DFT results

compound  symmetry  system  theory  result
Ba2CuGe6Pd  Amm2, No. 38  -  DFT (r2SCAN)  density of states within about 0.2 eV of the Fermi energy 0.317 states/eV per atom
CuPt  P4/mmm, No. 123  -  hybrid DFT (HSE06)  density of states within about 0.2 eV of the Fermi energy 0.444 states/eV per atom; average band velocity magnitude at EF 7.125 10⁵ m/s
Sc2Pd2ZnAu  Amm2  -  HSE12s  density of states within about 0.2 eV of the Fermi energy 0.403 states/eV per atom
Ag4AuRh  Pmmm, No. 47  -  DFT (r2SCAN)  density of states within about 0.2 eV of the Fermi energy 0.449 states/eV per atom; spin polarization near the Fermi level -31.90 %; shear modulus (VRH average) 37.02 GPa; isotropic Young's modulus in the Voigt–Reuss–Hill (VRH) scheme 101.2 GPa; largest atomic spin magnetic moment 0.806 μB; Hill-averaged Poisson ratio 0.367
LiMgPtP  F-43m  -  DFT (r2SCAN)  density of states within about 0.2 eV of the Fermi energy 0.115 states/eV per atom
PtAg3  Pm-3m  +2% biaxial strain in the (111) plane, other dimensions held  hybrid DFT (HSE06)  density of states within about 0.2 eV of the Fermi energy 0.244 states/eV per atom; average band velocity magnitude at EF 11.32 10⁵ m/s; strain energy per atom 10.72 meV atom⁻¹; ⟨σ∥⟩ (tension positive) 4.860 GPa
MoTa4  R-3m, No. 166  under uniaxial strain of +2.25% in the [11-20] direction  DFT (r2SCAN)  density of states within about 0.2 eV of the Fermi energy 1.032 states/eV per atom; strain energy per atom 5.078 meV atom⁻¹; uniaxial stress σ (positive in tension) 4.217 GPa
CNNbW  Pmma, No. 51  same cell size and shape as TaNbCN  DFT (LDA)  density of states within about 0.2 eV of the Fermi energy 0.298 states/eV per atom